DFT results

At the rev-vdW-DF2 level, monolayer MoS2 on a polar monolayer of CuInP2Se6 (2×2 on 1×1 cells, the polar layer strained to fit, as the polar layer's dipole switches from away from MoS2 to toward it) (remark: not checked against measurements) shows a change in areal energy density of -1.59 meV/Å^2, a change in the electrostatic potential step ΔV (vacuum above minus vacuum below) of 0.648 V, a variation of the conduction band offset (CBO), taken as MoS2 minus the polar layer of -0.327 eV and a variation of the average electric potential at the MoS2 atomic positions, measured from the corresponding polar-layer average of 0.312 V.